DFT results

Calculations on a t-HfO2 (101) slab in vacuum (P42/nmc, 6 cation layers) (indexed with a = 3.6 Å, b = 3.6 Å, c = 5.2 Å, no adsorbates, La-doped in the first cation layer, 2 La on Hf sites and 1 O vacancy per 45 Å² cell) with r2SCAN on r2SCAN+rVV10 geometries (remark: not checked against measurements; the doped film is only metastable) yield a solution energy (hexagonal La2O3 consumed, monoclinic HfO2 formed) of -1.124 eV per La and a vacuum-level offset of the doped film minus that of the undoped film (dopant-side face relative to the opposite face) of -0.52 eV.
Calculations on a freestanding (001)-oriented Hf0.5Zr0.5O2 thin film 6 cation layers thick, cut from the ferroelectric orthorhombic Pca2_1 phase (polar axis c, Hf and Zr in alternate planes, 1×2 cell, with 2 × (OH⁻ added on the positive face and H⁺ added on the negative face), doped with 2 La for Hf and 1 O vacancy per 53 Å² cell, dopants in the outermost cation layer at the polarization's positive face) with one-shot HSE06 on r2SCAN+rVV10 orbitals and geometries (remark: not checked against measurements; includes a lasting rearrangement of the host) yield a solution energy (hexagonal La2O3 consumed, monoclinic HfO2 formed) of -0.777 eV per La.